First-principles data

According to TASK, Mg6PN3 in Ia-3, no. 206 has a theoretical offset of the lowest direct gap above the band gap from the TASK meta-GGA of 0.04 eV.
At the TASK level, BaSr2CaSnSeS4 in Cmc2_1, no. 36 shows a theoretical offset of the lowest direct gap above the band gap from the TASK meta-GGA of 0.00 eV.
At the TASK level, InWO4 in P-3m1 shows a theoretical offset of the lowest direct gap above the band gap from the TASK meta-GGA of 0.07 eV.
At the TASK level, the hafnium zirconium nitride HfZr2N4 in Fd-3m, no. 227 shows a theoretical offset of the lowest direct gap above the band gap from the TASK meta-GGA of 0.15 eV.
According to TASK, the mercury titanium oxide HgTiO3 in R-3, no. 148 has a theoretical offset of the lowest direct gap above the band gap from the TASK meta-GGA of 0.04 eV.
According to TASK, the tin oxide SnO in P31c, no. 159 has a theoretical offset of the lowest direct gap above the band gap from the TASK meta-GGA of 0.18 eV.
At the TASK level, InS in R3m shows a theoretical offset of the lowest direct gap above the band gap from the TASK meta-GGA of 0.00 eV.
According to TASK, Mg4ZnO5 in I4/m has a theoretical offset of the lowest direct gap above the band gap from the TASK meta-GGA of 0.77 eV.
At the TASK level, MgSi4C4 in R-3m, no. 166 shows a theoretical offset of the lowest direct gap above the band gap from the TASK meta-GGA of 2.01 eV.
According to TASK, Ba2Zn2ClF7 in P2_1/m, no. 11 has a theoretical offset of the lowest direct gap above the band gap from the TASK meta-GGA of 0.00 eV.
At the TASK level, LaAgOTe in P4/mmm shows a theoretical offset of the lowest direct gap above the band gap from the TASK meta-GGA of 0.02 eV.
According to TASK, HgGa2Si6Se2 in R-3m has a theoretical offset of the lowest direct gap above the band gap from the TASK meta-GGA of 0.51 eV.
According to TASK, CaGeAs2 in I-42d, no. 122 has a theoretical offset of the lowest direct gap above the band gap from the TASK meta-GGA of 0.88 eV.
According to TASK, BaAgHSe in P4/nmm, no. 129 has a theoretical offset of the lowest direct gap above the band gap from the TASK meta-GGA of 0.00 eV.
According to TASK, MgBe5As2Se3 in Imm2 has a theoretical offset of the lowest direct gap above the band gap from the TASK meta-GGA of 0.04 eV.
At the TASK level, the indium gallium selenide InGa2Se4 in Imm2, no. 44 shows a theoretical offset of the lowest direct gap above the band gap from the TASK meta-GGA of 0.19 eV.